[CCSD(T) with measured sublimation enthalpies] reaction Ru(cymene)(chd)(g) + 21 CH3OH(g) → Ru(s) + 21 HCHO(g) + 16 CH4(g), chd: 1,3-cyclohexadiene, cymene: p-cymene: ΔH_r at 298 K = 6.35 eV
[ωB97M(2) with measured sublimation enthalpies] the reaction MoO2(acac)2(g) + 4 HCHO(g) → Mo(s) + 2 C2H2(g) + 10 CO(g) + 9 H2(g), acac: acetylacetonate (remark: the same calculation in ωB97M-V missed its lab check): ΔH_r at 298 K = 11.13 eV
[ωB97M(2) with measured sublimation enthalpies] reaction Rh(C2H4)2Cp(g) + 5/2 CH3OH(g) → Rh(s) + 2 C2H4(g) + 5/2 HCHO(g) + 5/2 C2H2(g) + 5/2 H2(g) (remark: the same calculation in ωB97M-V missed its lab check): ΔH_r at 298 K = 7.59 eV
[ωB97M(2) with measured sublimation enthalpies] reaction Ir(acac)(CO)2(g) + 19/4 O2(g) → Ir(s) + 3 CO2(g) + 4 CO(g) + 7/2 H2O(g), acac: acetylacetonate (remark: the same calculation in ωB97M-V missed its lab check): ΔH_r at 298 K = -17.64 eV
[ωB97M(2) with measured sublimation enthalpies and rev-vdW-DF2's formation energy of the solid] reaction NiCp2(g) + Si2H6(g) → NiSi2(s) + 2 CpH(g) + 2 H2(g) (remark: the same calculation in ωB97M-V missed its lab check): ΔH_r at 298 K = -1.44 eV